| formula | functional | electron injection barrier [eV] | hole injection barrier [eV] |
|---|---|---|---|
| Ir2Si on Si(110) | r2SCAN with HSE06 band edges | 0.679 | 0.440 |